First-principles data

1. AuCoS2 (R-3m), (10-10) surface, 4.8 Å film: hybrid DFT (HSE06) (remark: doubtful) computed band gap 0.0 eV
2. SrYCuSe3 (P2_1/m): DFT (r2SCAN) computed band gap 0.9 eV